Computed values

[r2SCAN] Ti5GaSb3 in P63/mcm, (11-22) surface: surface energy γ = 1.31 J/m^2
[r2SCAN] (11-20) rhombohedral Mg4CdS5 surface in R3m: surface energy γ = 0.62 J/m^2
[r2SCAN] (011) orthorhombic MnFeCo6 surface in Amm2: surface energy γ = 2.63 J/m^2
[r2SCAN+rVV10] Dy2Sc in P63/mmc, (10-13) surface: surface energy γ = 1.25 J/m^2
[r2SCAN] (100) tetragonal Zr2CoGa8 surface in P4/mmm, no spin: surface energy γ = 1.18 J/m^2
[r2SCAN] (100) orthorhombic FeCoSi surface in Pnma: surface energy γ = 1.73 J/m^2
[r2SCAN+rVV10] OsSbTe in P21/c, (11-1) surface: surface energy γ = 1.45 J/m^2
[r2SCAN] (100) tetragonal RaCu2O2 surface in I41/amd: surface energy γ = 0.63 J/m^2